{"formula": "hydroxylated α-Al2O3(0001) (15.3 bridging OH/nm²)", "case": "ordered monolayer of the aminosilane C10H16F9NSi (O-H* + R-SiMe2(NMe2) → O-SiMe2R* + HNMe2, R = 1H,1H,2H,2H-perfluorohexyl), 2.56 molecules per square nanometre, with 2 in the computational cell", "xc": "r2SCAN+rVV10 on rev-vdW-DF2 geometries", "remark": "this kind of calculation missed its lab check; such changes were mostly too negative", "ΔΦ (vacuum level shift, no band bending) [eV]": 1.26}
{"formula": "Hf at the coincidence interface of Mo(110) with bcc Ta(110)", "case": "one solute atom per 0.63 nm², matched at 9:8 surface cells, rotated by 19.5°, Ta strained by 1.1% and 1.1%", "xc": "RPBE", "remark": "the same calculation in r2SCAN missed its lab check; an idealized interface, with no sites tried inside the Ta; an atom of the conductor has entered the other material", "Rice-Wang change in work of separation per solute atom, solute on the Ta fracture surface (negative if embrittling) [eV]": 0.87}